First-principles data

Formula  Case  Method  Remark  Thermodynamic charge transition level ε(+2/+1) referenced to the In0.5Ga0.5As valence band maximum [eV]  (+2/+1) charge transition level below the CBM of In0.5Ga0.5As [eV]  Defect level (+2/+1) above EV of a-Al2O3 [eV]  CTL (+2/+1) depth below the a-Al2O3 CBM [eV]
O vacancy near the interface of Al2O3 on cation-terminated In0.5Ga0.5As(001)  5.8 Å into the amorphous Al2O3 from interface 2, the lower cation-terminated (001) face of In0.5Ga0.5As against Al2O3, at a site bonded to 3 Al  HSE06  one site in one model; one charge is only metastable; a nearby site is lower; a lower state of another sort isn't counted; not converged with the cell's size; a lower structure may be missing; this method missed its lab check  0.56  -0.04  2.74  2.70